Simulation summary

| Crystal | Space group | System | Method | Mean atomic volume [Å3/atom] |
|---|---|---|---|---|
| PdPt2In3 | P-3m1 | - | HSE06 hybrid DFT | 17.6 |
| HfMo2O8 | P-3m1 | -3.6% biaxial strain in the (0001) plane | vdW-DF | 16.5 |